Calculated properties

Q: What does HSE06 ΔSCF on r²SCAN+rVV10 geometries give for a surface Hf atom (bonded to 6 O, and to Co of the adsorbate; 1.1 Å below the adsorbate-free surface's top heavy atom) beside intact adsorbed CoCp(CO)2 on bare (-111) surface of monoclinic HfO2 (coverage = 0.76/nm2) (remark: its lab check passed, but had no case like this; its calibration, in a metal, may not carry over; less sure, as electrons probably drifted into a level that the hole pulls down; less sure for a transition metal in a compound)?
A: The BE(Hf 4f7/2) relative to E_vac of the surface prior to adsorption (single-line experimental calibration) is 21.58 eV.